Computed values

LAK with a full core hole on r²SCAN geometries predicts that an O atom (neighbours Zn at 2.05 Å (which has 4 O), Zn at 2.05 Å (4 O), In at 2.10 Å (5 O), In at 2.21 Å (5 O)) in a-InGaZnO4 (low density, 4.75 g/cc) (undefected host, quenched structure no. 4, broadening width 1 eV, energies corrected to reproduce the experimental peak in ZnO) (remark: not checked against measurements; a learned potential made the glass) has a peak cross-section of the O K-edge absorption (1st of 4 peaks) of 0.90 Mb, a peak cross-section of the O K-edge absorption (2nd of 4 peaks) of 0.95 Mb, a peak cross-section of the O K-edge absorption (3rd of 4 peaks) of 0.77 Mb and a peak cross-section of the O K-edge absorption (4th of 4 peaks) of 0.41 Mb.